Relaxed structures from a DFT study of BH3 adsorbed on Ir(111) precovered with 3.1 acac per nm²

They can include metastable forms and reference structures, such as a clean host or a free molecule. Learned potentials proposed many of the starting structures, and made any amorphous part.

A slab (BC25H38Ir150O10), relaxed in rev-vdW-DF2 with the first 100 atoms held:
224
Lattice="13.643 0 0 -6.8215 11.8152 0 0 0 30" pbc="T T F"
Ir 1.364 0.788 6
Ir 4.093 0.788 6
Ir 6.821 0.788 6
Ir 9.55 0.788 6
Ir 12.279 0.788 6
Ir 0 3.151 6
Ir 2.729 3.151 6
Ir 5.457 3.151 6
Ir 8.186 3.151 6
Ir 10.914 3.151 6
Ir -1.364 5.514 6
Ir 1.364 5.514 6
Ir 4.093 5.514 6
Ir 6.822 5.514 6
Ir 9.55 5.514 6
Ir -2.729 7.877 6
Ir 0 7.877 6
Ir 2.729 7.877 6
Ir 5.457 7.877 6
Ir 8.186 7.877 6
Ir -4.093 10.24 6
Ir -1.364 10.24 6
Ir 1.364 10.24 6
Ir 4.093 10.24 6
Ir 6.822 10.24 6
Ir 0 0 8.228
Ir 2.729 0 8.228
Ir 5.457 0 8.228
Ir 8.186 0 8.228
Ir 10.914 0 8.228
Ir -1.364 2.363 8.228
Ir 1.364 2.363 8.228
Ir 4.093 2.363 8.228
Ir 6.822 2.363 8.228
Ir 9.55 2.363 8.228
Ir -2.729 4.726 8.228
Ir 0 4.726 8.228
Ir 2.729 4.726 8.228
Ir 5.457 4.726 8.228
Ir 8.186 4.726 8.228
Ir -4.093 7.089 8.228
Ir -1.364 7.089 8.228
Ir 1.364 7.089 8.228
Ir 4.093 7.089 8.228
Ir 6.821 7.089 8.228
Ir -5.457 9.452 8.228
Ir -2.729 9.452 8.228
Ir 0 9.452 8.228
Ir 2.729 9.452 8.228
Ir 5.457 9.452 8.228
Ir 0 1.575 10.456
Ir 2.729 1.575 10.456
Ir 5.457 1.575 10.456
Ir 8.186 1.575 10.456
Ir 10.914 1.575 10.456
Ir -1.364 3.938 10.456
Ir 1.364 3.938 10.456
Ir 4.093 3.938 10.456
Ir 6.822 3.938 10.456
Ir 9.55 3.938 10.456
Ir -2.729 6.301 10.456
Ir 0 6.301 10.456
Ir 2.729 6.301 10.456
Ir 5.457 6.301 10.456
Ir 8.186 6.301 10.456
Ir -4.093 8.665 10.456
Ir -1.364 8.665 10.456
Ir 1.364 8.665 10.456
Ir 4.093 8.665 10.456
Ir 6.821 8.665 10.456
Ir -5.457 11.027 10.456
Ir -2.729 11.027 10.456
Ir 0 11.027 10.456
Ir 2.729 11.027 10.456
Ir 5.457 11.027 10.456
Ir 1.364 0.788 12.684
Ir 4.093 0.788 12.684
Ir 6.821 0.788 12.684
Ir 9.55 0.788 12.684
Ir 12.279 0.788 12.684
Ir 0 3.151 12.684
Ir 2.729 3.151 12.684
Ir 5.457 3.151 12.684
Ir 8.186 3.151 12.684
Ir 10.914 3.151 12.684
Ir -1.364 5.514 12.684
Ir 1.364 5.514 12.684
Ir 4.093 5.514 12.684
Ir 6.822 5.514 12.684
Ir 9.55 5.514 12.684
Ir -2.729 7.877 12.684
Ir 0 7.877 12.684
Ir 2.729 7.877 12.684
Ir 5.457 7.877 12.684
Ir 8.186 7.877 12.684
Ir -4.093 10.24 12.684
Ir -1.364 10.24 12.684
Ir 1.364 10.24 12.684
Ir 4.093 10.24 12.684
Ir 6.822 10.24 12.684
Ir 5.451 0.008 14.945
Ir 13.633 0.009 14.915
Ir -1.357 2.373 14.898
Ir 1.349 2.37 14.929
Ir 4.08 2.357 14.9
Ir 6.801 2.357 14.884
Ir 9.555 2.386 14.89
Ir -2.727 4.739 14.929
Ir -0.002 4.738 14.935
Ir 2.703 4.708 14.909
Ir 5.431 4.719 14.879
Ir 8.187 4.738 14.899
Ir -4.088 7.086 14.911
Ir -1.359 7.113 14.938
Ir 1.378 7.086 14.887
Ir 4.092 7.107 14.893
Ir 6.822 7.091 14.905
Ir 0.016 9.449 14.924
Ir 2.738 9.446 14.912
Ir 5.449 9.45 14.895
Ir 8.165 9.448 14.922
Ir -2.72 9.478 14.936
Ir -4.121 11.804 14.933
Ir 1.363 11.804 14.89
Ir 4.075 11.809 14.908
Ir 8.204 1.6 17.027
Ir 6.815 3.937 17.024
Ir -0.007 1.572 17.104
Ir 2.719 1.572 17.091
Ir 5.525 1.609 17.094
Ir 10.888 1.564 17.051
Ir -1.363 3.922 17.14
Ir 1.372 3.939 17.126
Ir 9.541 3.909 17.123
Ir 5.439 6.249 17.051
Ir -2.723 6.306 17.108
Ir 2.82 6.254 17.115
Ir 8.187 6.276 17.148
Ir 6.844 8.581 17.089
Ir -4.091 8.68 17.051
Ir -1.377 8.699 17.132
Ir -5.501 10.992 17.129
Ir -2.761 11.046 17.129
Ir 0.016 11.029 17.131
Ir 2.732 11.049 17.108
Ir 5.432 11.048 17.099
Ir 4.101 3.89 17.235
Ir -0.019 6.313 17.169
Ir 1.423 8.691 17.156
Ir 4.171 8.678 17.201
B 1.491 7.031 18.514
H -0.362 6.377 18.727
H 1.611 8.902 18.731
C 3.053 1.787 19.137
O 5.419 2.094 19.098
O 6.357 8.388 19.063
C 5.138 9.045 19.134
C 5.421 10.573 19.131
C 4.229 2.814 19.155
C 0.022 10.948 19.241
O -0.347 1.596 19.28
C -1.208 3.845 19.273
O 9.239 3.93 19.273
O 1.189 4.113 19.287
C 8.32 6.153 19.299
O -2.931 6.482 19.269
O -1.149 8.832 19.259
O -5.817 10.957 19.256
O -2.928 11.321 19.251
O 2.412 11.288 19.412
C 9.554 6.941 19.541
H -0.82 11.61 19.525
H 2.173 2.208 19.644
C -1.269 2.405 19.616
H 4.598 11.082 19.645
H -2.052 4.385 19.72
H 7.449 6.656 19.736
H 1.598 6.963 19.713
C 3.453 0.533 19.821
C 0.074 4.358 19.805
C 8.484 4.786 19.804
C -0.37 9.632 19.824
C 6.71 10.86 19.818
C 1.258 11.558 19.813
H 5.009 4.578 20.126
H 4.094 7.443 20.134
H 8.467 8.672 20.204
H -3.382 8.882 20.159
C 4.222 3.829 20.288
H 3.255 4.346 20.329
C 4.295 8.514 20.281
H 3.339 9.053 20.338
H 7.402 1.638 20.392
C -4.205 8.189 20.371
H 11.119 0.906 20.534
H 10.428 2.559 20.487
C 11.345 1.974 20.62
H 6.923 3.769 20.821
C 7.894 0.779 20.881
C 7.794 4.393 21.08
C 0.035 5.048 21.14
H -0.697 5.872 21.098
H 4.834 8.642 21.24
C 0.047 9.283 21.227
C 3.436 0.494 21.324
H 8.849 1.089 21.319
H 4.404 3.323 21.258
H 1.146 9.305 21.311
C 6.718 10.903 21.322
H 1.024 5.432 21.415
H -4.149 7.884 21.437
H -0.319 8.284 21.493
H 11.744 2.175 21.634
H 7.441 5.265 21.645
H 7.202 0.429 21.663
H 4.365 0.975 21.679
H 2.596 1.075 21.729
H 8.467 3.781 21.699
H 6.793 9.864 21.687
H -3.413 11.274 21.69
H 5.785 11.326 21.717
H -6.061 11.465 21.694
H -0.32 4.341 21.91
H -0.351 10.025 21.938

A slab (BC25H38Ir150O10), relaxed in rev-vdW-DF2 with the first 100 atoms held:
224
Lattice="13.643 0 0 -6.8215 11.8152 0 0 0 30" pbc="T T F"
Ir 1.364 0.788 6
Ir 4.093 0.788 6
Ir 6.821 0.788 6
Ir 9.55 0.788 6
Ir 12.279 0.788 6
Ir 0 3.151 6
Ir 2.729 3.151 6
Ir 5.457 3.151 6
Ir 8.186 3.151 6
Ir 10.914 3.151 6
Ir -1.364 5.514 6
Ir 1.364 5.514 6
Ir 4.093 5.514 6
Ir 6.822 5.514 6
Ir 9.55 5.514 6
Ir -2.729 7.877 6
Ir 0 7.877 6
Ir 2.729 7.877 6
Ir 5.457 7.877 6
Ir 8.186 7.877 6
Ir -4.093 10.24 6
Ir -1.364 10.24 6
Ir 1.364 10.24 6
Ir 4.093 10.24 6
Ir 6.822 10.24 6
Ir 0 0 8.228
Ir 2.729 0 8.228
Ir 5.457 0 8.228
Ir 8.186 0 8.228
Ir 10.914 0 8.228
Ir -1.364 2.363 8.228
Ir 1.364 2.363 8.228
Ir 4.093 2.363 8.228
Ir 6.822 2.363 8.228
Ir 9.55 2.363 8.228
Ir -2.729 4.726 8.228
Ir 0 4.726 8.228
Ir 2.729 4.726 8.228
Ir 5.457 4.726 8.228
Ir 8.186 4.726 8.228
Ir -4.093 7.089 8.228
Ir -1.364 7.089 8.228
Ir 1.364 7.089 8.228
Ir 4.093 7.089 8.228
Ir 6.821 7.089 8.228
Ir -5.457 9.452 8.228
Ir -2.729 9.452 8.228
Ir 0 9.452 8.228
Ir 2.729 9.452 8.228
Ir 5.457 9.452 8.228
Ir 0 1.575 10.456
Ir 2.729 1.575 10.456
Ir 5.457 1.575 10.456
Ir 8.186 1.575 10.456
Ir 10.914 1.575 10.456
Ir -1.364 3.938 10.456
Ir 1.364 3.938 10.456
Ir 4.093 3.938 10.456
Ir 6.822 3.938 10.456
Ir 9.55 3.938 10.456
Ir -2.729 6.301 10.456
Ir 0 6.301 10.456
Ir 2.729 6.301 10.456
Ir 5.457 6.301 10.456
Ir 8.186 6.301 10.456
Ir -4.093 8.665 10.456
Ir -1.364 8.665 10.456
Ir 1.364 8.665 10.456
Ir 4.093 8.665 10.456
Ir 6.821 8.665 10.456
Ir -5.457 11.027 10.456
Ir -2.729 11.027 10.456
Ir 0 11.027 10.456
Ir 2.729 11.027 10.456
Ir 5.457 11.027 10.456
Ir 1.364 0.788 12.684
Ir 4.093 0.788 12.684
Ir 6.821 0.788 12.684
Ir 9.55 0.788 12.684
Ir 12.279 0.788 12.684
Ir 0 3.151 12.684
Ir 2.729 3.151 12.684
Ir 5.457 3.151 12.684
Ir 8.186 3.151 12.684
Ir 10.914 3.151 12.684
Ir -1.364 5.514 12.684
Ir 1.364 5.514 12.684
Ir 4.093 5.514 12.684
Ir 6.822 5.514 12.684
Ir 9.55 5.514 12.684
Ir -2.729 7.877 12.684
Ir 0 7.877 12.684
Ir 2.729 7.877 12.684
Ir 5.457 7.877 12.684
Ir 8.186 7.877 12.684
Ir -4.093 10.24 12.684
Ir -1.364 10.24 12.684
Ir 1.364 10.24 12.684
Ir 4.093 10.24 12.684
Ir 6.822 10.24 12.684
Ir 10.912 0.001 14.88
Ir 13.634 0.008 14.917
Ir -1.357 2.372 14.899
Ir 1.351 2.372 14.923
Ir 4.081 2.354 14.899
Ir 6.804 2.351 14.89
Ir 9.555 2.383 14.893
Ir -2.728 4.738 14.93
Ir -0.001 4.732 14.928
Ir 2.72 4.714 14.923
Ir 5.437 4.713 14.882
Ir 8.19 4.734 14.902
Ir -1.367 7.105 14.938
Ir 1.37 7.092 14.871
Ir 4.086 7.089 14.921
Ir 6.822 7.087 14.904
Ir 9.551 7.085 14.908
Ir 2.739 9.438 14.892
Ir 5.452 9.449 14.887
Ir 8.166 9.449 14.919
Ir -2.72 9.479 14.931
Ir 0.006 9.461 14.922
Ir -4.121 11.802 14.935
Ir 1.361 11.804 14.888
Ir 5.459 0.001 14.961
Ir 8.211 1.576 17.034
Ir 10.89 1.552 17.049
Ir 6.818 3.932 17.029
Ir -4.09 8.682 17.046
Ir 2.744 11.04 17.043
Ir -0.012 1.575 17.107
Ir 2.713 1.568 17.087
Ir 5.526 1.6 17.095
Ir -1.363 3.925 17.143
Ir 1.367 3.935 17.119
Ir 9.547 3.9 17.125
Ir 5.464 6.243 17.051
Ir -2.717 6.303 17.111
Ir -0.016 6.317 17.116
Ir 2.813 6.257 17.149
Ir 6.845 8.583 17.074
Ir -1.369 8.696 17.123
Ir 1.426 8.722 17.112
Ir -5.508 10.992 17.132
Ir -2.763 11.044 17.131
Ir 5.416 11.046 17.108
Ir 4.109 3.873 17.237
Ir 8.189 6.271 17.156
Ir 4.163 8.687 17.203
Ir 0.045 11.03 17.207
B 1.421 7.122 18.507
H 0.251 6.58 18.874
H 1.454 8.378 18.922
H 2.441 6.459 18.981
O 6.387 8.394 19.038
C 3.028 1.781 19.137
O 5.39 2.062 19.093
C 5.147 9.011 19.138
C 5.385 10.551 19.142
C 4.212 2.797 19.154
O -1.256 8.78 19.221
O -2.966 11.311 19.249
O -0.343 1.601 19.271
C -1.209 3.852 19.28
O 9.288 3.91 19.274
O 1.185 4.137 19.281
C 8.302 6.098 19.306
O -2.952 6.467 19.258
O -5.855 10.948 19.264
C -0.056 10.882 19.352
C 9.522 6.912 19.521
H -0.83 11.652 19.529
H 2.15 2.212 19.638
H 9.089 1.353 19.733
C -1.215 2.424 19.683
H -2.055 4.381 19.734
H 7.425 6.587 19.746
H 4.542 11.027 19.667
C 3.408 0.519 19.819
C 0.068 4.399 19.793
C 8.501 4.736 19.807
C 6.672 10.852 19.827
H 7.326 1.59 19.915
C -0.623 9.623 19.897
C 1.193 11.339 20.041
H 5.021 4.541 20.139
H 4.282 7.329 20.148
H -3.479 8.898 20.078
H 8.384 8.609 20.185
C 8.188 1.005 20.257
C 4.223 3.801 20.296
C -4.263 8.173 20.328
C 4.37 8.415 20.297
H 3.262 4.328 20.351
H 3.375 8.863 20.392
O 2.039 10.556 20.483
H 11.271 0.951 20.767
C 11.526 2.016 20.812
H 10.612 2.621 20.805
H 6.984 3.658 20.83
H -0.743 5.959 21.007
C 7.828 4.321 21.084
C 0.027 5.174 21.081
H 4.928 8.585 21.239
C 3.354 0.463 21.32
H 8.351 1.165 21.338
H 4.405 3.283 21.259
H 1.005 5.62 21.303
C 6.687 10.937 21.333
H -4.155 7.889 21.396
C -0.534 9.34 21.371
H 0.373 0.045 21.647
H 7.442 5.181 21.645
H 0.483 8.977 21.59
H 4.293 0.902 21.703
H 2.525 1.067 21.714
H 8.525 3.738 21.703
H -1.271 8.577 21.652
H 7.266 10.085 21.727
H -3.541 11.241 21.672
H 12.055 2.203 21.766
H 5.676 10.905 21.755
H -0.271 4.505 21.908
H -0.677 10.258 21.96

A slab (BC25H38Ir150O10), relaxed in rev-vdW-DF2 with the first 100 atoms held:
224
Lattice="13.643 0 0 -6.8215 11.8152 0 0 0 30" pbc="T T F"
Ir 1.364 0.788 6
Ir 4.093 0.788 6
Ir 6.821 0.788 6
Ir 9.55 0.788 6
Ir 12.279 0.788 6
Ir 0 3.151 6
Ir 2.729 3.151 6
Ir 5.457 3.151 6
Ir 8.186 3.151 6
Ir 10.914 3.151 6
Ir -1.364 5.514 6
Ir 1.364 5.514 6
Ir 4.093 5.514 6
Ir 6.822 5.514 6
Ir 9.55 5.514 6
Ir -2.729 7.877 6
Ir 0 7.877 6
Ir 2.729 7.877 6
Ir 5.457 7.877 6
Ir 8.186 7.877 6
Ir -4.093 10.24 6
Ir -1.364 10.24 6
Ir 1.364 10.24 6
Ir 4.093 10.24 6
Ir 6.822 10.24 6
Ir 0 0 8.228
Ir 2.729 0 8.228
Ir 5.457 0 8.228
Ir 8.186 0 8.228
Ir 10.914 0 8.228
Ir -1.364 2.363 8.228
Ir 1.364 2.363 8.228
Ir 4.093 2.363 8.228
Ir 6.822 2.363 8.228
Ir 9.55 2.363 8.228
Ir -2.729 4.726 8.228
Ir 0 4.726 8.228
Ir 2.729 4.726 8.228
Ir 5.457 4.726 8.228
Ir 8.186 4.726 8.228
Ir -4.093 7.089 8.228
Ir -1.364 7.089 8.228
Ir 1.364 7.089 8.228
Ir 4.093 7.089 8.228
Ir 6.821 7.089 8.228
Ir -5.457 9.452 8.228
Ir -2.729 9.452 8.228
Ir 0 9.452 8.228
Ir 2.729 9.452 8.228
Ir 5.457 9.452 8.228
Ir 0 1.575 10.456
Ir 2.729 1.575 10.456
Ir 5.457 1.575 10.456
Ir 8.186 1.575 10.456
Ir 10.914 1.575 10.456
Ir -1.364 3.938 10.456
Ir 1.364 3.938 10.456
Ir 4.093 3.938 10.456
Ir 6.822 3.938 10.456
Ir 9.55 3.938 10.456
Ir -2.729 6.301 10.456
Ir 0 6.301 10.456
Ir 2.729 6.301 10.456
Ir 5.457 6.301 10.456
Ir 8.186 6.301 10.456
Ir -4.093 8.665 10.456
Ir -1.364 8.665 10.456
Ir 1.364 8.665 10.456
Ir 4.093 8.665 10.456
Ir 6.821 8.665 10.456
Ir -5.457 11.027 10.456
Ir -2.729 11.027 10.456
Ir 0 11.027 10.456
Ir 2.729 11.027 10.456
Ir 5.457 11.027 10.456
Ir 1.364 0.788 12.684
Ir 4.093 0.788 12.684
Ir 6.821 0.788 12.684
Ir 9.55 0.788 12.684
Ir 12.279 0.788 12.684
Ir 0 3.151 12.684
Ir 2.729 3.151 12.684
Ir 5.457 3.151 12.684
Ir 8.186 3.151 12.684
Ir 10.914 3.151 12.684
Ir -1.364 5.514 12.684
Ir 1.364 5.514 12.684
Ir 4.093 5.514 12.684
Ir 6.822 5.514 12.684
Ir 9.55 5.514 12.684
Ir -2.729 7.877 12.684
Ir 0 7.877 12.684
Ir 2.729 7.877 12.684
Ir 5.457 7.877 12.684
Ir 8.186 7.877 12.684
Ir -4.093 10.24 12.684
Ir -1.364 10.24 12.684
Ir 1.364 10.24 12.684
Ir 4.093 10.24 12.684
Ir 6.822 10.24 12.684
Ir 10.912 0.001 14.88
Ir 13.634 0.007 14.917
Ir -1.357 2.372 14.899
Ir 1.351 2.372 14.923
Ir 4.081 2.354 14.899
Ir 6.804 2.351 14.89
Ir 9.555 2.383 14.893
Ir -2.729 4.737 14.93
Ir -0.002 4.732 14.928
Ir 2.72 4.713 14.923
Ir 5.437 4.713 14.882
Ir 8.19 4.734 14.902
Ir -1.367 7.105 14.938
Ir 1.37 7.091 14.871
Ir 4.086 7.089 14.921
Ir 6.822 7.087 14.903
Ir 9.551 7.084 14.908
Ir 2.739 9.438 14.892
Ir 5.452 9.448 14.887
Ir 8.166 9.449 14.919
Ir -2.72 9.479 14.931
Ir 0.006 9.461 14.922
Ir -4.121 11.802 14.935
Ir 1.361 11.804 14.888
Ir 5.459 0.001 14.961
Ir 8.211 1.576 17.035
Ir 10.89 1.552 17.049
Ir 6.819 3.932 17.029
Ir -4.09 8.681 17.046
Ir 2.744 11.039 17.042
Ir -0.012 1.575 17.107
Ir 2.713 1.568 17.087
Ir 5.526 1.6 17.095
Ir -1.363 3.925 17.143
Ir 1.367 3.935 17.118
Ir 9.546 3.901 17.125
Ir 5.464 6.243 17.051
Ir -2.717 6.303 17.111
Ir -0.016 6.317 17.116
Ir 2.813 6.257 17.148
Ir 6.845 8.583 17.074
Ir -1.369 8.696 17.123
Ir 1.426 8.721 17.111
Ir -5.508 10.992 17.132
Ir -2.763 11.044 17.132
Ir 5.416 11.046 17.108
Ir 4.109 3.873 17.236
Ir 8.189 6.271 17.155
Ir 4.163 8.687 17.203
Ir 0.046 11.029 17.206
B 1.421 7.12 18.508
H 0.251 6.579 18.875
H 1.455 8.377 18.92
H 2.44 6.459 18.984
O 6.388 8.395 19.038
C 3.027 1.781 19.136
O 5.389 2.063 19.093
C 5.148 9.01 19.137
C 5.384 10.55 19.141
C 4.21 2.798 19.153
O -1.251 8.778 19.222
O -2.966 11.311 19.249
O -0.344 1.6 19.271
C -1.209 3.852 19.28
O 9.286 3.913 19.274
O 1.186 4.135 19.279
C 8.305 6.104 19.305
O -2.949 6.468 19.259
O -5.856 10.95 19.264
C -0.051 10.879 19.352
C 9.525 6.916 19.52
H -0.834 11.641 19.527
H 2.148 2.211 19.638
H 9.048 1.383 19.71
C -1.221 2.422 19.677
H -2.054 4.381 19.734
H 7.429 6.594 19.744
H 4.541 11.025 19.665
C 3.41 0.52 19.819
C 0.069 4.395 19.793
C 8.502 4.742 19.807
C 6.67 10.854 19.826
C -0.609 9.615 19.896
H 7.289 1.589 19.958
C 1.194 11.348 20.039
H 5.019 4.542 20.138
H 4.283 7.329 20.149
H -3.469 8.898 20.081
H 8.393 8.618 20.18
C 8.171 1.015 20.265
C 4.222 3.802 20.295
C -4.257 8.177 20.328
C 4.37 8.415 20.297
H 3.261 4.328 20.352
H 3.376 8.864 20.39
O 2.053 10.573 20.47
H 11.242 0.949 20.736
C 11.51 2.01 20.796
H 10.604 2.626 20.794
H 6.984 3.669 20.834
H -0.741 5.948 21.017
C 7.829 4.331 21.085
C 0.03 5.164 21.085
H 4.927 8.586 21.239
C 3.362 0.465 21.321
H 8.374 1.167 21.339
H 4.406 3.283 21.258
H 1.008 5.609 21.307
C 6.684 10.936 21.332
H -4.156 7.893 21.396
C -0.503 9.323 21.366
H 7.446 5.193 21.645
H -1.228 8.55 21.648
H 0.52 8.971 21.574
H 0.417 0.014 21.652
H 4.31 0.889 21.698
H 2.546 1.082 21.719
H 8.524 3.747 21.707
H 7.214 10.052 21.724
H -3.547 11.244 21.673
H 12.038 2.177 21.755
H 5.671 10.954 21.751
H -0.265 4.491 21.91
H -0.652 10.235 21.963

A slab (BC25H38Ir150O10), relaxed in rev-vdW-DF2 with the first 100 atoms held:
224
Lattice="13.643 0 0 -6.8215 11.8152 0 0 0 30" pbc="T T F"
Ir 1.364 0.788 6
Ir 4.093 0.788 6
Ir 6.821 0.788 6
Ir 9.55 0.788 6
Ir 12.279 0.788 6
Ir 0 3.151 6
Ir 2.729 3.151 6
Ir 5.457 3.151 6
Ir 8.186 3.151 6
Ir 10.914 3.151 6
Ir -1.364 5.514 6
Ir 1.364 5.514 6
Ir 4.093 5.514 6
Ir 6.822 5.514 6
Ir 9.55 5.514 6
Ir -2.729 7.877 6
Ir 0 7.877 6
Ir 2.729 7.877 6
Ir 5.457 7.877 6
Ir 8.186 7.877 6
Ir -4.093 10.24 6
Ir -1.364 10.24 6
Ir 1.364 10.24 6
Ir 4.093 10.24 6
Ir 6.822 10.24 6
Ir 0 0 8.228
Ir 2.729 0 8.228
Ir 5.457 0 8.228
Ir 8.186 0 8.228
Ir 10.914 0 8.228
Ir -1.364 2.363 8.228
Ir 1.364 2.363 8.228
Ir 4.093 2.363 8.228
Ir 6.822 2.363 8.228
Ir 9.55 2.363 8.228
Ir -2.729 4.726 8.228
Ir 0 4.726 8.228
Ir 2.729 4.726 8.228
Ir 5.457 4.726 8.228
Ir 8.186 4.726 8.228
Ir -4.093 7.089 8.228
Ir -1.364 7.089 8.228
Ir 1.364 7.089 8.228
Ir 4.093 7.089 8.228
Ir 6.821 7.089 8.228
Ir -5.457 9.452 8.228
Ir -2.729 9.452 8.228
Ir 0 9.452 8.228
Ir 2.729 9.452 8.228
Ir 5.457 9.452 8.228
Ir 0 1.575 10.456
Ir 2.729 1.575 10.456
Ir 5.457 1.575 10.456
Ir 8.186 1.575 10.456
Ir 10.914 1.575 10.456
Ir -1.364 3.938 10.456
Ir 1.364 3.938 10.456
Ir 4.093 3.938 10.456
Ir 6.822 3.938 10.456
Ir 9.55 3.938 10.456
Ir -2.729 6.301 10.456
Ir 0 6.301 10.456
Ir 2.729 6.301 10.456
Ir 5.457 6.301 10.456
Ir 8.186 6.301 10.456
Ir -4.093 8.665 10.456
Ir -1.364 8.665 10.456
Ir 1.364 8.665 10.456
Ir 4.093 8.665 10.456
Ir 6.821 8.665 10.456
Ir -5.457 11.027 10.456
Ir -2.729 11.027 10.456
Ir 0 11.027 10.456
Ir 2.729 11.027 10.456
Ir 5.457 11.027 10.456
Ir 1.364 0.788 12.684
Ir 4.093 0.788 12.684
Ir 6.821 0.788 12.684
Ir 9.55 0.788 12.684
Ir 12.279 0.788 12.684
Ir 0 3.151 12.684
Ir 2.729 3.151 12.684
Ir 5.457 3.151 12.684
Ir 8.186 3.151 12.684
Ir 10.914 3.151 12.684
Ir -1.364 5.514 12.684
Ir 1.364 5.514 12.684
Ir 4.093 5.514 12.684
Ir 6.822 5.514 12.684
Ir 9.55 5.514 12.684
Ir -2.729 7.877 12.684
Ir 0 7.877 12.684
Ir 2.729 7.877 12.684
Ir 5.457 7.877 12.684
Ir 8.186 7.877 12.684
Ir -4.093 10.24 12.684
Ir -1.364 10.24 12.684
Ir 1.364 10.24 12.684
Ir 4.093 10.24 12.684
Ir 6.822 10.24 12.684
Ir 5.451 0.008 14.945
Ir 13.633 0.009 14.915
Ir -1.357 2.373 14.898
Ir 1.349 2.37 14.929
Ir 4.08 2.357 14.9
Ir 6.801 2.357 14.884
Ir 9.555 2.386 14.89
Ir -2.727 4.739 14.929
Ir -0.002 4.738 14.935
Ir 2.703 4.707 14.909
Ir 5.431 4.719 14.879
Ir 8.187 4.738 14.899
Ir -4.088 7.085 14.911
Ir -1.359 7.113 14.938
Ir 1.378 7.086 14.888
Ir 4.092 7.107 14.893
Ir 6.822 7.09 14.905
Ir 0.016 9.449 14.924
Ir 2.738 9.446 14.912
Ir 5.45 9.45 14.895
Ir 8.165 9.448 14.922
Ir -2.72 9.478 14.936
Ir -4.12 11.804 14.933
Ir 1.363 11.804 14.89
Ir 4.075 11.809 14.907
Ir 8.204 1.6 17.027
Ir 6.815 3.937 17.024
Ir -0.007 1.571 17.104
Ir 2.719 1.571 17.091
Ir 5.525 1.609 17.094
Ir 10.888 1.564 17.051
Ir -1.363 3.922 17.14
Ir 1.372 3.939 17.126
Ir 9.541 3.908 17.123
Ir 5.439 6.248 17.051
Ir -2.723 6.306 17.108
Ir 2.82 6.253 17.115
Ir 8.187 6.276 17.149
Ir 6.844 8.581 17.088
Ir -4.091 8.68 17.05
Ir -1.377 8.699 17.132
Ir -5.501 10.992 17.129
Ir -2.761 11.046 17.129
Ir 0.016 11.029 17.13
Ir 2.732 11.049 17.107
Ir 5.432 11.047 17.098
Ir 4.101 3.89 17.235
Ir -0.019 6.314 17.168
Ir 1.423 8.691 17.156
Ir 4.171 8.678 17.201
B 1.492 7.032 18.514
H -0.36 6.375 18.726
H 1.618 8.908 18.729
C 3.053 1.787 19.137
O 5.418 2.093 19.098
O 6.358 8.389 19.062
C 5.138 9.045 19.134
C 5.42 10.573 19.13
C 4.229 2.813 19.155
C 0.022 10.948 19.241
O -0.346 1.595 19.28
C -1.21 3.843 19.272
O 9.24 3.928 19.273
O 1.188 4.112 19.287
C 8.318 6.149 19.3
O -2.933 6.479 19.27
O -1.148 8.832 19.258
O -5.819 10.958 19.256
O -2.929 11.321 19.251
O 2.411 11.291 19.414
C 9.551 6.938 19.54
H -0.821 11.609 19.524
H 2.172 2.209 19.644
C -1.269 2.403 19.617
H 4.596 11.082 19.644
H -2.053 4.381 19.719
H 7.447 6.651 19.737
H 1.6 6.964 19.712
C 3.452 0.532 19.821
C 0.072 4.357 19.804
C 8.485 4.783 19.806
C -0.369 9.631 19.824
C 6.708 10.862 19.817
C 1.257 11.559 19.815
H 5.011 4.577 20.126
H 4.095 7.443 20.136
H 8.463 8.672 20.196
H -3.385 8.882 20.15
C 4.222 3.828 20.288
H 3.256 4.346 20.328
C 4.298 8.513 20.283
H 3.343 9.053 20.345
H 7.379 1.63 20.405
C -4.209 8.19 20.365
H 11.128 0.903 20.544
H 10.428 2.552 20.487
C 11.349 1.972 20.624
H 6.923 3.771 20.826
C 7.89 0.776 20.886
C 7.799 4.389 21.084
C 0.032 5.049 21.139
H -0.705 5.868 21.098
H 4.842 8.641 21.24
C 0.045 9.282 21.227
C 3.433 0.493 21.324
H 8.845 1.097 21.315
H 4.404 3.323 21.258
H 1.142 9.33 21.322
C 6.716 10.909 21.322
H 1.02 5.439 21.41
H -4.152 7.888 21.431
H -0.302 8.274 21.484
H 11.746 2.182 21.637
H 7.212 0.413 21.675
H 4.367 0.965 21.68
H 2.598 1.08 21.729
H 8.471 3.772 21.698
H 7.452 5.261 21.652
H 6.85 9.876 21.689
H -3.424 11.272 21.689
H 5.764 11.283 21.719
H -6.092 11.517 21.69
H -0.317 4.34 21.911
H -0.378 10.011 21.939
